cubic double perovskite barium bismuthate | DFT (LDA) (remark: doubtful: it includes the strain energy of another functional's geometry) | energy per atom referenced to the C2/m structure 34.50 meV per atom
Ta2O5 (tantalum pentoxide) [No. 12], relaxed from C2 | DFT (LDA) | energy per atom referenced to the C2/m structure 0.01 meV per atom